Computed values

Compound & Space group & Case & Theory & Remark & Result \\
\hline
gas-phase dissociation AlMe2(tBu)⁺ → AlMe2 + tBu⁺ & - & - & ωB97M-V//ωB97X-D3(BJ) & not checked against measurements & dissociation energy at 0 K 2.01 eV \\
removal of one bromine atom from an isolated MoOBr2 molecule to leave MoOBr & - & - & B2GP-PLYP-D3(BJ)//ωB97X-D3(BJ) & not checked against measurements & bond dissociation energy at 0 K 3.91 eV \\
phosphorus–potassium neutral-atom pair in isolation & - & lowest state found, positive when the dipole vector (− to +) points toward K & scalar-relativistic r2SCAN & - & dipole moment at R = 0.45 Å 0.89 D; dipole moment at R = 0.5 Å 0.96 D; dipole moment at R = 0.6 Å 1.35 D; dipole moment at R = 0.7 Å 3.63 D; dipole moment at R = 0.8 Å 2.99 D; dipole moment at R = 0.9 Å 3.10 D \\
amorphous SiO2 surface with Si-CH3 species at an areal density of 4.1 nm⁻² & - & C atom (in a molecule with no bond to the surface; bonded to H and 2 C; one of 5 alike) of intact adsorbed PhSH, coverage 0.69 × 10¹⁴ cm⁻² & HSE06 ΔSCF on r2SCAN+rVV10 geometries & its lab check passed, but had no case like this; one small patch, and a learned potential made the glass & C 1s core ionization energy (relative to the vacuum level of the surface with no adsorbate, calibrated using one experimental peak) 289.19 eV \\
reaction (EtCp)* → cyclo[C(CHCH3)CHCHCHCH]* + H* on Al/Ir-terminated IrAl(110) & - & - & harmonic transition-state theory on optB88-vdW//rev-vdW-DF2 & the same calculation in rev-vdW-DF2 missed its lab check on barriers & lg(k_fwd/s⁻¹) at 200 °C 10.6; lg(k_fwd/s⁻¹) at 300 °C 11.0; lg(k_fwd/s⁻¹) at 400 °C 11.2; log10(k_rev/s⁻¹) at 300 °C, per site at unit coverages 7.1 \\
antipolar o-ZrO2 (Pbca) containing 12.5% La and 6.25% Ge on a cation basis plus compensating V_O on 3.12% of the O sublattice & - & σ = 0, single SQS configuration, Zr26La4Ge2O62 & GGA-PBEsol & not checked against measurements; the antipolar phase is strongly distorted & shortest cell edge in the pseudocubic setting 5.119 Å; intermediate pseudocubic lattice constant 5.152 Å; longest pseudocubic axis 5.251 Å \\
the aqueous cleavage of the Si-O bond of Si(OSiH3)2(CH3)-OSiH3 (a cluster model of a low-k organosilicate) by OH⁻ with N(CH3)4⁺ & - & 3 further explicit waters, etchant at 1 mol/L, its parts already together, associative path & r2SCAN-D4/SMD//B3LYP-D4 & this method missed its lab check & ΔG‡ at 25 °C (maximum rise in G from the reactants or any prior minimum) 55.2 kJ/mol; common logarithm of the transition-state theory (TST) rate per bond per second with 1 molar pre-associated etchant at 25 °C 3.1 \\
gas-phase reaction PCl2(NEt2) → PCl2 + NEt2 & - & - & ωB97M-V//PBE0-D3(BJ) & not checked against measurements & bond dissociation enthalpy, ΔH_298 303.8 kJ/mol; reaction Gibbs free energy at 298 K and 1 bar 248 kJ/mol; reaction Gibbs free energy at 500 K and 1 bar 209 kJ/mol; reaction Gibbs free energy at 700 K and 1 bar 170 kJ/mol \\
Pbcn-phase HfO2 with Ti substituting 9.38% of the cations & - & σ = 0, single SQS configuration, Hf29Ti3O64 & HSE06 on r2SCAN+rVV10 geometries & not checked against measurements & calculated electronic band gap (counting any defect levels) 5.27 eV \\
adsorbed ClF3 on the hydroxylated (-111) surface of monoclinic HfO2, with 2.3 terminal and 2.3 bridging OH groups per nm² & - & coverage 0.76 per nm², reacted: split into F2Cl (on Hf) and F (on Hf), 1 Cl-F bond opened & rev-vdW-DF2//r2SCAN+rVV10 & not checked against measurements; other products may be lower & energy change on reactive adsorption of the gas-phase molecule (negative if exothermic) -2.77 eV \\
H3O⁺-mediated Si–O bond hydrolysis in Si(OH)2F–OSiH3 (SiO2 cluster model) in aqueous solution & - & 1 further explicit water, etchant at 1 mol/L, associative path & DLPNO-CCSD(T)/CBS//B3LYP-D4 plus ωB97M-V/SMD solvation & this method missed its lab check; in ωB97M-V/SMD it lies below a neighboring minimum, so is no barrier from that side; with so few waters the separated reactants lie too high, so the etchant seems too reactive & free energy of TS1 (Si–O formation with H transfer) relative to the isolated reactants at 25 °C 76.2 kJ/mol \\
Ga2O3 (amorphous) & - & Ga atom (bonded to 4 O; 2.83 Å from the defect) at an O vacancy (charge +2; the missing O was bonded to 3 Ga; nearest metals Ga at 2.6 Å, Ga at 2.8 Å, Ga at 2.8 Å, Ga at 3.0 Å and Ga at 3.2 Å) & LAK on r2SCAN geometries & such values missed their lab check; a learned potential made the glass & quadrupole interaction constant C_Q of the ⁷¹Ga nucleus -17.7 MHz \\
N on O's site in amorphous In-Ga-Zn oxide (In:Ga:Zn = 2:2:1) & - & charge -1, as a nitride ion, with N bonded to Ga at 1.84 Å, Ga at 1.89 Å, Zn at 1.96 Å, In at 2.21 Å & r²SCAN & a learned potential made the glass & wavenumber of the highest harmonic normal mode of the defect in a frozen host 809 cm-1; net Bader charge of that nitrogen atom -1.58 e \\
bare Mo(110) & - & reaction Mo(NtBu)2(NMe2)2 → Mo(NtBu)(NMe2)2* + NtBu* (Mo(NtBu)2(NMe2)2 = bis(tert-butylimido)bis(dimethylamido)molybdenum) at a full inhibitor layer of ethanol (bound by EtOH → C2H5O* + ½ H2; 5.9 per nm²), 1.54 nm² cell & r2SCAN+rVV10 & not checked against measurements; a structure isn't fully relaxed; from a constrained structure, not a true saddle; the inhibitors move aside, over an unknown barrier & apparent barrier (transition state vs. separated reactants) 4.05 eV; surface reaction barrier starting from the adsorbed state 4.82 eV; change in transition-state energy due to the inhibitor (inhibited − uninhibited, most favorable site on each) 8.88 eV \\
the aqueous cleavage of the Si-O bond of Si(OSiH3)2(NH2)-OSiH3 (a cluster model of silicon oxynitride) by F⁻ & - & 3 further explicit waters, etchant at 1 mol/L, associative path & ωB97M-V/SMD//B3LYP-D4 & this method missed its lab check & gas-phase electronic energy term in the Gibbs free energy barrier ΔG‡ at 25 °C -85.3 kJ/mol; ΔΔG‡_solv (continuum model, 25 °C) 78.7 kJ/mol; zero-point energy contribution to the Gibbs free energy of activation at 25 °C 13.1 kJ/mol; ΔH_therm contribution to ΔG‡(25 °C) -5.5 kJ/mol; −TΔS‡ at 25 °C 70.8 kJ/mol \\
interstitial O near the interface of amorphous Al2O3 on amorphous InGaZnO4 & - & 1.5 Å into the amorphous InGaZnO4 from interface 1, bonded to 1 O at charge +2, bonded to 1 Al + 1 Ga at charge -2 & r²SCAN & one site in one model; a metastable level in HSE06; the glass itself may hold the carrier; includes a wider rearrangement of the stack; not converged with the cell's size; its depth differs with its charge; the same calculation in HSE06 missed its lab check & 0/-1 CTL referenced to the VBM of amorphous InGaZnO4 1.27 eV \\
gas-phase reaction BiH2(nPr) → BiH2 + nPr & - & - & a collision-limit estimate on CCSD(T)//PBE0-D3(BJ) & not checked against measurements & log10(k∞,max/s⁻¹) at 200 °C -2.8; log10(k∞,max/s⁻¹) at 300 °C 0.9; log10(k∞,max/s⁻¹) at 400 °C 3.6 \\
bare C54-phase TiSi2(001) & - & reaction aniline → NHPh* + H* (by N-H scission, with further changes of bonds), surface cell area 1.57 nm², p = 10 Pa & transition-state theory on rev-vdW-DF2//r2SCAN+rVV10 & this method missed its lab check on sticking probabilities; other bonds change too; the slab has a lower form & log10(k_−1/s⁻¹) for the reverse step at 250 °C 4.0; log10 γ (γ = reaction probability per collision) at 250 °C -0.1 \\
BPSG with an atomic ratio B:P:Si = 3:2:14 (modeled as Si28B6P4O75) & - & reaction Si-O + NH3 → Si-NH2 + H-O of one molecule with one Si-O bond, representative scissile bond of 1.61 Å, attacked Si center 4-fold coordinated by O, departing O 2-fold by Si with a bond angle of 150° & r2SCAN on r2SCAN+rVV10 geometries & barely checked against measurements; the glass is a bond-switching model; other bonds change too; probably about 0.2 eV too low, to judge by coupled cluster on molecules; includes the molecule's move from another atom, where it may react more easily & energy barrier relative to the most stable pre-reaction complex at the bond 2.22 eV \\
clean TiN(100) surface & - & reaction Ru(C6H6)(chd) → Ru(chd)* + C6H6* (Ru(C6H6)(chd) = (benzene)(1,3-cyclohexadiene)ruthenium) at a full inhibitor layer of acetylacetone (enol) (bound by Hacac → C5H7O2* + ½ H2; 3.4 per nm²), 1.78 nm² supercell & r2SCAN+rVV10 & not checked against measurements; a structure isn't fully relaxed; a surface atom is drawn up, over an unknown barrier; from a constrained structure, not a true saddle; its electronic state is in doubt & apparent barrier (transition state vs. separated reactants) 5.27 eV; surface reaction barrier starting from the adsorbed state 5.89 eV; change in transition-state energy due to the inhibitor (inhibited − uninhibited, most favorable site on each) 6.23 eV \\
CH2OH* → HCHO* + H* on Rh(211) & - & - & optB88-vdW//rev-vdW-DF2 & not checked against measurements & ΔE of reaction with adsorbates at infinite separation -0.22 eV \\
gas-phase reaction InH2(NEtMe) → InH(NEtMe) + H & - & - & a collision-limit estimate on r2SCAN-D4//PBE0-D3(BJ) & not checked against measurements & log10(k∞,max/s⁻¹) at 200 °C -14.9; log10(k∞,max/s⁻¹) at 300 °C -9.4; log10(k∞,max/s⁻¹) at 400 °C -5.5 \\
cobalt–germanium neutral-atom pair in isolation & - & lowest-lying state found, measured from the free-atom dissociation limit & scalar-relativistic PBE0 & not checked against measurements & pair interaction energy at an interatomic distance of 2 Å -1.837 eV \\
CH2CO* → CH2* + CO* on Ru(10-15) & - & - & harmonic transition-state theory on r2SCAN+rVV10//rev-vdW-DF2 & the same calculation in rev-vdW-DF2 missed its lab check on barriers; the saddle is mainly another motion than the bond's breaking & lg(k_fwd/s⁻¹) at 200 °C 5.1; lg(k_fwd/s⁻¹) at 300 °C 6.7; lg(k_fwd/s⁻¹) at 400 °C 7.8; log10(k_rev/s⁻¹) at 300 °C, per site at unit coverages -0.3; base-10 logarithm of the reactive sticking coefficient at 300 °C 0.0 \\
amorphous In-Ga-Zn oxide (In:Ga:Zn = 2:1:2) & - & O atom (neighbours Ga at 1.89 Å (which has 5 O), Zn at 1.94 Å (4 O), Zn at 1.94 Å (4 O); 3.45 Å from the defect) at interstitial H (charge -1; as H on metal; nearest metals Zn at 1.6 Å, In at 2.1 Å, Zn at 2.5 Å, Ga at 2.5 Å and Zn at 3.2 Å) & HSE06 on r2SCAN geometries & such values missed their lab check; a learned potential made the glass; usually not the lowest form at this charge; includes a lasting rearrangement of the glass; the sign means little, as η is near 1 & NQCC C_Q for ¹⁷O 3.20 MHz; asymmetry parameter η of the electric field gradient tensor 0.94 \\
HCN(a) → CN(a) + H(a) on the Si-terminated (112) face of the tetragonal polymorph of WSi2 & - & - & harmonic transition-state theory on rev-vdW-DF2 & this method missed its lab check on barriers; the surface itself rearranges & lg(k_fwd/s⁻¹) at 200 °C 1.1; lg(k_fwd/s⁻¹) at 300 °C 3.3; lg(k_fwd/s⁻¹) at 400 °C 4.9 \\
lithium–rhenium neutral-atom pair in isolation & - & lowest-lying state found, measured from the free-atom dissociation limit & scalar-relativistic PBE0 & not checked against measurements; lacks spin-orbit coupling, which matters here & pair interaction energy at an interatomic distance of 0.7 Å 122.8 eV; pair interaction energy at an interatomic distance of 0.8 Å 74.89 eV; pair interaction energy at an interatomic distance of 0.9 Å 46.21 eV; pair interaction energy at an interatomic distance of 1 Å 28.79 eV; pair interaction energy at an interatomic distance of 1.1 Å 18.27 eV; pair interaction energy at an interatomic distance of 1.2 Å 11.98 eV \\
trinickel silicide & Pm-3m, No. 221 & O bound to the Ni vacancy, O coordinated by 1 Si and 2 Ni & r²SCAN & - & ħω_min of the three O normal modes (frozen host) 35 meV; O LVM energy (middle of 3 modes, fixed host) 48 meV; highest vibrational mode energy ħω of O (host atoms fixed) 71 meV \\
nickel disilicide & Fm-3m, No. 225 & Co(Ni) center & GGA-PBEsol & not checked against measurements; the real crystal may never be dilute in its defects & formation energy above that of the most favorable Co site, at the Ni-rich extreme where the formation energy of a native defect falls to zero 0.00 eV; formation energy above that of the most favorable Co site, at the Si-rich extreme where the formation energy of a native defect falls to zero 0.00 eV; formation energy above that of the most favorable Co site, for chemical potentials at the middle of their allowed range 0.00 eV \\
acac* + O* → CH3C(O)CC(CH3)O* + OH* on the Ir(111) surface & - & acac: acetylacetonate & harmonic transition-state theory on RPBE//rev-vdW-DF2 & - & log10 of the forward rate constant in site⁻¹ s⁻¹ at 200 °C and unit coverages 7.7; log10 of the forward rate constant in site⁻¹ s⁻¹ at 300 °C and unit coverages 8.8; log10 of the forward rate constant in site⁻¹ s⁻¹ at 400 °C and unit coverages 9.5; log10(k_rev/s⁻¹) at 300 °C, per site at unit coverages 5.6 \\
Zn2BaSi2 & I4/mmm, No. 139 & DFT-r2SCAN optimised crystal structure & GGA-PBEsol & - & G/A (ballistic) across (001) 0.232 ×10¹⁵ S/m²; G/A (ballistic) across (100) 0.311 ×10¹⁵ S/m²; G/A (ballistic) across (110) 0.292 ×10¹⁵ S/m²; G/A (ballistic) across (101) 0.300 ×10¹⁵ S/m²; G/A (ballistic) across (111) 0.290 ×10¹⁵ S/m² \\
gas-phase reaction Co(CO)2(NO)(NMe3) → Co(CO)2(NO) + NMe3 & - & - & PBE0-D3(BJ) & this method missed its lab check & bond dissociation enthalpy, ΔH_298 105.8 kJ/mol; ΔS(298 K, 1 bar) for the reaction 175 J/(mol K) \\